{"formula": "ZrSSe(S-Zr-Se)/GaSe in AbbA AcB stacking, ZrSSe on top and its atoms listed from the bottom", "case": "stacking listed bottom to top, anions in uppercase, layers strained to a common in-plane lattice constant", "xc": "optB86b-vdW", "remark": "not checked against measurements; sensitive to the choice of valence shells", "E_rel (reference stacking: AbbA BaC) [meV per unit cell]": 59.39, "spacing of the atomic planes bounding the van der Waals gap [Å]": 3.628}
{"formula": "an antiparallel bilayer of CdI2-type ZnBr2 on GaSe midway between AbbA BaC and AbbA CbA stacking", "case": "sites lettered from the bottom, anions in capitals, strained to a common lattice", "xc": "optB86b-vdW", "remark": "not checked against measurements; sensitive to the choice of valence shells", "E_rel (reference stacking: AbbA BaC) [meV per unit cell]": 11.96, "spacing of the atomic planes bounding the van der Waals gap [Å]": 3.359}